Simulation summary

LAK on r2SCAN geometries run on amorphous ternary oxide containing indium and gallium in a mole ratio of 1 to 2, O atom (bonded to 2 In and 1 Ga; 3.09 Å from the defect) at interstitial H (charge -1; as a hydroxyl; nearest metals Ga at 2.4 Å, In at 2.8 Å, Ga at 2.9 Å, Ga at 3.1 Å and Ga at 3.4 Å) (remark: such values missed their lab check; a learned potential made the glass; metals trap two of the electrons, and in HSE06 such forms are almost never as stable as charge +1) finished: ¹⁷O quadrupolar coupling constant C_Q = 5.77 MHz
LAK on r2SCAN geometries run on amorphous 2:1:3 indium-gallium-zinc oxide, O atom (bonded to 1 In and 3 Zn at 1.88 to 2.17 Å), pristine structure from quench run 4 (remark: such values missed their lab check; a learned potential made the glass) finished: ¹⁷O quadrupolar coupling constant C_Q = -2.04 MHz
LAK on r2SCAN geometries run on amorphous ternary oxide containing gallium and zinc in a mole ratio of 1 to 5, O atom (bonded to 4 Zn at 1.93 to 2.01 Å), pristine structure from quench run 7 (remark: such values missed their lab check; a learned potential made the glass) finished: ¹⁷O quadrupolar coupling constant C_Q = -2.79 MHz
r2SCAN meta-GGA run on amorphous ternary oxide containing gallium and zinc in a mole ratio of 5 to 1, O atom (bonded to 3 Ga and 1 Zn; 3.02 Å from the defect) at interstitial H (charge -1; as H on metal; nearest metals Ga at 1.6 Å, Ga at 2.7 Å, Ga at 3.2 Å, Ga at 3.2 Å and Zn at 3.4 Å) (remark: such values missed their lab check; a learned potential made the glass; usually not the lowest form at this charge; includes a lasting rearrangement of the glass) finished: ¹⁷O quadrupolar coupling constant C_Q = 3.48 MHz, asymmetry parameter of the nuclear quadrupole interaction = 0.09